We ran r2SCAN+rVV10 on a free-standing (100) film of 2 cation layers cut from non-polar orthorhombic (Pbcn) Hf0.5Zr0.5O2 (indexed on a 4.9 × 5.7 × 5.2 Å cell, Hf and Zr in alternate planes, bare) (remark: not checked against measurements; the film left that phase as it relaxed, and what it became depends on the search; the k-mesh can miss a band edge) and found that its ionisation energy (mean of both faces) is 6.65 eV, its average electron affinity (EA) of the top and bottom surfaces is 1.97 eV and its calculated E_g (counting any surface states) is 4.68 eV.

When Se on O's site in α-quartz SiO2 (P3221) (charge +1, spin 1/2, about C1 symmetry, nucleus: O with 2 Si at 1.58 to 1.62 Å, 3.12 Å from the atom with the most spin) is calculated with DD-PBE0 on HSE06 geometries, the a_iso(¹⁷O) is -2.71 MHz, the axial component of the ¹⁷O hyperfine tensor, (A∥ − A_iso)/2 is -3.47 MHz, the quadrupolar coupling constant χ of oxygen-17 is -5.45 MHz and the local spin population from Voronoi analysis is 0.020 electrons.

When (Al, F) co-doped rutile TiO2 with 1 Al replacing Ti and 1 F replacing O in 8 formula units (lowest-energy configuration found, (110) film epitaxially strained to MoO2, space group P1, axes of the ideal rutile cell with a ≤ b) is calculated with DFT (PBEsol) (remark: the same calculation in PBEsol on the r2SCAN+rVV10 structure missed its lab check), the ε_∞,aa is 5.69, the optical dielectric constant along the b axis is 5.64 and the ε_∞ along c is 7.05.

We ran r2SCAN+rVV10 on the etch step CF4(g) → CF2 (on 1 N) + 2 F (each on 1 Si) (CF4 breaking its C-F bond) on bare β-Si3N4(0001) (1.50 nm² cell) (remark: the surface is metastable, as it has a lower form) and found that its QTAIM charge of the reacting Si atom in the transition state is 3.05 e, its QTAIM charge of the reacting N atom in the transition state is -2.26 e, its QTAIM charge of the reacting C atom in the transition state is 2.38 e and its QTAIM charge of the reacting F atom in the transition state is -0.85 e.

We ran r2SCAN ΔSCF on r2SCAN+rVV10 geometries on a surface Al atom (bonded to 6 Ni and 4 Al, and to I of the adsorbate; 0.1 Å above the adsorbate-free surface's top heavy atom; one of 2 alike) beside intact adsorbed TiI4 on bare NiAl(110) (coverage 1.08 per nm²) (remark: its lab check passed, but had no case like this; its calibration, in a metal, may not carry over; at best metastable, as a reacted form is lower) and found that its Al 2p3/2 BE (vs. E_F, one-point calibration to experiment) is 72.70 eV.

When SiH3(NMe2) adsorbed on bare C54-TiSi2(001) (coverage 0.64 per nm², intact) is calculated with r2SCAN+rVV10 (remark: the thin slab distorts; the surface is metastable, as it has a lower form), the total Bader charge summed over the adsorbate atoms, net of nuclear charge is -0.68 e and the change in surface work function due to the adsorbate is 0.03 eV.

When the first transition state in the aqueous cleavage of the Si-O bond of Si(OH)2-O in the ring Si(OH)2O(SiH2O)3 (a cluster model of SiO2) by H3PO4 (3 further explicit waters, etchant at 1 mol/L, associative path; at this point: Si-O forms) is calculated with ωB97M-V/SMD//B3LYP-D4, the Si–O(leaving group) Wiberg bond index is 0.66, the IAO atomic charge at the Si centre is 1.90 e, the intrinsic atomic orbital (IAO) charge of the departing oxygen is -0.99 e and the WBI of the forming Si–O bond is 0.23.

We ran CCSD(T)//ωB97X-D3(BJ) on gaseous PH2(NCO) (name: (isocyanato)phosphine) (remark: not checked against measurements) and found that its vertical ionization potential is 9.98 eV, its adiabatic ionisation energy is 9.35 eV, its adiabatic EA with the anion optimized to a complex of weakly interacting fragments is 0.31 eV and its anion VDE (anion is a weakly bound complex of fragments) is 2.72 eV.

We ran ωB97M-V/SMD//B3LYP-D4 with no outer waters on the aqueous conversion of [Ca(H2PO4)(H2O)7]⁺ (dodecahedral, singlet, ligand bound by 1 phosphoryl O, protonated at phosphoryl O ×2) to [Ca(H2PO4)(H2O)6]⁺ (capped trigonal prismatic, singlet, ligand bound by 1 phosphoryl O, protonated at phosphoryl O ×2) (balanced by liquid water; ligand, in any protonation state: phosphate) (remark: not checked against measurements) and found that its standard Gibbs energy change (ΔG°, 25 °C) is -6.2 kJ mol⁻¹.

When the gas-phase reaction Ga(CH2tBu)Cl2 → GaCl2 + CH2tBu is calculated with a collision-limit estimate on CCSD(T)//PBE0-D3(BJ) (remark: not checked against measurements), the maximum possible log10 k∞ at 200 °C, k∞ in s⁻¹ is -14.7, the maximum possible log10 k∞ at 300 °C, k∞ in s⁻¹ is -8.6 and the maximum possible log10 k∞ at 400 °C, k∞ in s⁻¹ is -4.3.

When the elementary step MoCl5* → MoCl4* + Cl* on O-covered Mo(110) with 10.7 preadsorbed O atoms per nm² (1.12 nm² surface supercell) is calculated with r2SCAN+rVV10//rev-vdW-DF2 (remark: this method puts whole depositions too far uphill; the layer rearranges into a higher form than its reference, and a lower one may exist; it may split as it lands; a ligand has nearly left the adsorbed molecule; the layer has a lower arrangement that the search missed), the reaction energy relative to isolated adsorbed species, without coadsorbate interactions is -1.71 eV.

We ran r2SCAN+rVV10 on monolayer GeSe (SnS type) (at -2% strain along the armchair axis with the other axis held, in a form with the cell's two metals shifted opposite ways, on the polar form's lattice) (remark: not checked against measurements; the gap closes away from the polar form, so it's sensitive to the k-mesh) and found that its energy difference ΔE relative to the polar phase is 210.40 meV per 4-atom cell.

We ran harmonic transition-state theory on optB88-vdW//rev-vdW-DF2 on the reaction SiOH* → OH* + Si* on Mo/Si-terminated tetragonal MoSi2(110) (remark: the same calculation in rev-vdW-DF2 missed its lab check on barriers; the barrier may be too low, as DFT didn't follow the whole path) and found that its base-10 logarithm of the forward reaction rate constant in s⁻¹ at 200 °C is 5.2, its base-10 logarithm of the forward reaction rate constant in s⁻¹ at 300 °C is 6.5, its base-10 logarithm of the forward reaction rate constant in s⁻¹ at 400 °C is 7.4 and its 300 °C reverse rate constant per site at unit coverages, log10(k/s⁻¹) is 7.1.

We ran transition-state theory on optB88-vdW//r2SCAN+rVV10 (no better than guessing on published processes) on the initial uptake of bis(acetylacetonato)dicarbonylruthenium after the inhibitor aniline (100 Pa; a full layer wherever it stays) on bare Ru(0001) versus methylated amorphous SiO2 (a model of SiOCH), with 2.8 Si-CH3 and 1.4 OH per nm² (precursor at 10 Pa) (remark: r2SCAN+rVV10 missed its lab check on sticking probabilities; first steps on ideal surfaces, not a film's selectivity; one patch of a glass that a learned potential made; the limits are for a further step that takes 1 s or no time; the slab may have a lower form; this approach missed its lab check on selectivity; uptake on Ru(0001) may be too high; uptake on SiOCH is rough) and found that its log10 uptake-rate ratio, Ru(0001) over SiOCH, at 150 °C (lower bound) is 6.4, its log10 uptake-rate ratio, Ru(0001) over SiOCH, at 350 °C (lower bound) is 5.3, its maximum log10 ratio of uptake rates, Ru(0001) over SiOCH, at 150 °C (upper bound) is 9.2 and its maximum log10 ratio of uptake rates, Ru(0001) over SiOCH, at 350 °C (upper bound) is 7.4.

We ran r2SCAN-D4//ωB97X-D3(BJ) on the gas-phase DEA channel CO(OH)2 + e⁻ → HOCO⁻ + OH (parent molecule: carbonic acid) (remark: not checked against measurements) and found that its 0 K thermochemical limit for the reaction is 3.37 eV.

We ran PBEsol on rescaled r2SCAN geometries on a suspended (0001)-oriented film, 2.39 nm in thickness, of molybdenum phosphide (MoP) (No. 187) (15 atomic layers, Mo-terminated on both sides, T = 300 K, transport along [1-100]) (remark: not checked against measurements) and found that its ballistic conductance per unit width at E − E_F = -0.2 eV is 19.4 G₀/nm, its ballistic conductance per unit width at E − E_F = -0.1 eV is 19.6 G₀/nm, its ballistic conductance per unit width at E − E_F = +0.1 eV is 18.3 G₀/nm and its ballistic conductance per unit width at E − E_F = +0.2 eV is 17.3 G₀/nm.

When the elementary step HCOOH* → COOH* + H* on Cl-covered Rh(111) with 6.0 preadsorbed Cl atoms per nm² (1.01 nm² surface supercell) is calculated with r2SCAN+rVV10//rev-vdW-DF2 (remark: the same calculation in rev-vdW-DF2 missed its lab check on clean surfaces' barriers; the slab's lower magnetic state isn't used), the E_a from the adsorbed reactant is 0.52 eV and the reverse barrier referenced to the products adsorbed separately is 0.87 eV.

When the gas-phase dissociative electron attachment e⁻ + c-C4H6F2 → C4H6F⁻ (SMILES F[C]1CCC1) + F (parent molecule: 1,1-difluorocyclobutane) is calculated with r2SCAN-D4//ωB97X-D3(BJ) (remark: not checked against measurements), the 0 K thermochemical limit for the reaction is 4.91 eV.

We ran r2SCAN+rVV10//rev-vdW-DF2 on surface-bound Ti[CH3CH(CH3)O]2 on Al3Ti(110) with aluminum termination (remark: the same calculation in rev-vdW-DF2 missed its lab check; may include the slab's own magnetism) and found that its energy of formation from Ti(s), CH4(g), H2O(g) and H2(g) is 0.68 eV.

We ran r2SCAN meta-GGA on a Ga atom (bonded to 4 O; 2.52 Å from the defect) at interstitial H (charge -1; as a hydroxyl; nearest metals Ga at 2.5 Å, Ga at 2.5 Å, Ga at 2.7 Å, Ga at 3.0 Å and Ga at 3.1 Å) in amorphous In-Ga oxide (In:Ga = 1:5) (remark: such values missed their lab check; a learned potential made the glass; metals trap two of the electrons, and in HSE06 such forms are almost never as stable as charge +1; includes a lasting rearrangement of the glass) and found that its ⁷¹Ga quadrupole coupling constant (C_Q) is -12.9 MHz and its asymmetry parameter η of the electric field gradient tensor is 0.89.

When a metal with a share of the trapped electrons at an O vacancy (charge 0) in non-crystalline In–Ga–Zn oxide with [In]:[Ga]:[Zn] = 1:1:4 is calculated with r2SCAN ΔSCF (remark: not checked against measurements; a learned potential made the glass; some sites include a lasting rearrangement of the glass), the mean Ga 2p core-level binding-energy shift over 8 Ga sites (relative to the Ga mean in the defect-free film) is -0.30 eV, the minimum Ga 2p core-level shift (CLS) across 8 Ga sites, referenced to the mean Ga binding energy in the defect-free film is -0.62 eV, the maximum ΔE_B(Ga 2p) over 8 Ga-occupied sites, referenced to the mean for Ga in the defect-free film is 0.00 eV and the Ga 2p binding energy shift scatter (1σ, 8 sites where the selected atom is Ga) is 0.17 eV.

We ran r2SCAN meta-GGA on self-trapped holes (a peroxide at charge +2) in amorphous In-Ga-Zn oxide (In:Ga:Zn = 4:2:3) (on atoms within a few Å of an O site at the top of the valence band, originally bonded to Ga at 1.83 Å, Zn at 1.89 Å, Zn at 1.92 Å) (remark: a learned potential made the glass; not checked against measurements, and a related check on crystals missed; a single hole may be bound too weakly; one site in one model; the holes would rather be in the valence band) and found that its U_eff is 0.20 eV.

When CH2CHC* → CHCHC* + H* on the Si-terminated NiSi2(111) surface is calculated with harmonic transition-state theory on r2SCAN+rVV10//rev-vdW-DF2 (remark: the same calculation in rev-vdW-DF2 missed its lab check on barriers), the base-10 logarithm of the forward reaction rate constant in s⁻¹ at 200 °C is -3.0, the base-10 logarithm of the forward reaction rate constant in s⁻¹ at 300 °C is -0.2, the base-10 logarithm of the forward reaction rate constant in s⁻¹ at 400 °C is 1.8 and the 300 °C reverse rate constant per site at unit coverages, log10(k/s⁻¹) is 0.4.

We ran LDA on r2SCAN+rVV10 geometries on a 180° domain wall on the (010) plane of Pca2_1 Hf0.821Y0.089Nb0.089O2 (inverted tetragonal order, polar layers lined up across the wall, wall region of Pbca type, single disorder realization, 168 sites) (remark: not checked against measurements) and found that its domain-wall energy is -42 mJ/m² and its mean barrier for the wall to move one step, held flat (with oxygen crossing the cation plane) is 276 mJ/m².